Computed values

BaSn2Zn2 (space group I4/mmm)
functional: r2SCAN
formation energy: -0.44 eV/atom

F4O4Pd2RaSr3 (space group P4mm)
functional: r2SCAN
magnetisation: 0.009 T
spin polarisation at Fermi level: -59 %

Cu3GeO4 (space group I-42m)
functional: r2SCAN
Curie temperature: 95 K
mean field temperature: 110 K
Curie Weiss temperature: 110 K
magnon bandwidth: 70 meV

Ca6PtZn5 (space group Cmmm)
functional: r2SCAN
permittivity at 633 nm (ε1): -5.8
permittivity at 633 nm (ε2): 4.5

Co4EuLiP4 (space group P4/mmm)
functional: r2SCAN
absorption of a small sphere in water (400 to 700 nm): 22 μm²/μm³
absorption of a small sphere in water (700 to 1350 nm): 6.5 μm²/μm³

C20H22F4O6S2 (space group C2)
functional: r²SCAN+rVV10
formation energy: -0.41 eV/atom

F6InLiRb2 (space group Fm-3m)
functional: HSE06
calculated band gap: 7.85 eV

Br4GdLa3O4 (space group P4mm)
functional: r2SCAN
Neel temperature: 1.6 K
mean field temperature: 4.1 K
Curie Weiss temperature: -5.0 K
magnon bandwidth: 0.30 meV
fastest magnon speed: 0.13 km/s

AgHf2Pt3 (space group P4mm)
functional: r2SCAN
mean Bader basin volume (Hf): 12.3 Å³
mean Bader basin volume (Pt): 20.7 Å³
mean Bader basin volume (Ag): 17.7 Å³

Co2Ni3Pt (space group R-3m)
functional: r2SCAN
remark: metallic, and in good metals electrons carry most of the heat
bulk over shear modulus: 2.60
longitudinal sound speed: 5.33 km/s
transverse sound speed: 2.68 km/s
mean sound speed: 3.01 km/s
Debye temperature: 397 K
minimum lattice thermal conductivity: 1.2 W/(m K)

Hf3SnC2 (space group P63/mmc)
functional: r2SCAN
volume: 15.7 Å³/atom

Ba2EuNbO6 (space group C2/c)
functional: r2SCAN
electrons per atom (filled shells, Nb 4d): 2.6
band centre from the valence band top (filled shells, Nb 4d): -3.76 eV
electrons per atom (filled shells, O 2p): 5.0
band centre from the valence band top (filled shells, O 2p): -2.24 eV